Calculations on monoclinic USbS4 (space group C2/m) with r²SCAN+rVV10 yield a number of 6d electrons per uranium atom in filled states of 2.6, a number of 5f electrons per uranium atom in filled states of 2.8, a DOS-weighted average of E − E_VBM over occupied U 5f states of -1.02 eV, a number of 5s electrons per antimony atom in filled states of 1.9, a DOS-weighted average of E − E_VBM over occupied Sb 5s states of -7.65 eV and a number of 5p electrons per antimony atom in filled states of 2.2.